TiCoP(0 0 1) [Pnma, no. 62], film thickness 6.8 Å / DFT-LDA / density of states within about 0.2 eV of the Fermi level 0.974 states/eV per atom
L12 TiPd$_{3}$, substitutional vanadium impurity at the titanium site, 1 out of 8 / TM (remark: doubtful) / density of states within about 0.4 eV of the Fermi level 0.368 states/eV per atom / net spin moment of the cell 1.964 μB
rhombohedral LaGaO3 [R-3c], Eu substituting for La, 1 in 8 / DD-RSH-CAM (remark: doubtful) / calculated widest gap near the Fermi level 6.805 eV; vs expt.: undoped LaGaO3 (orthorhombic perovskite, Pnma): band gap 4.4 eV
MgSc$_{3}$Fe$_{8}$ [R3m, no. 160], neutral scandium vacancy (VSc) (next to 12 Fe, 3 Mg and 1 Sc), 36 atoms per supercell / r²SCAN / mean outward shift of the defect site's first shell of neighbours -0.004 Å / largest shift of a host atom 0.096 Å
ScSeS(1 0 0) [P-1, no. 2], film thickness 11.2 Å / r²SCAN / electron affinity 3.8 eV
Zr$_{5}$ZnSb$_{3}$ [P6$_{3}$/mcm, no. 193], neutral antisite zinc on the zirconium sublattice (ZnZr) (8-fold site), 36-atom supercell, referenced to the pure elements / MACE-MPA-0 (machine-learned potential) / formation energy 1.5 eV
NaLaHf$_{2}$O$_{6}$ [Imm2, no. 44], neutral antisite lanthanum on the hafnium sublattice (LaHf), 30 atoms per supercell / r²SCAN / net spin moment of the cell 1 μB / largest spin moment on one atom 0.442 μB
Sc8TeSe7 [C2/m] / PET-MAD-S 1.6 (machine-learned potential) / transverse speed of sound in a polycrystal 3.058 km/s / elastic Debye temperature 366.9 K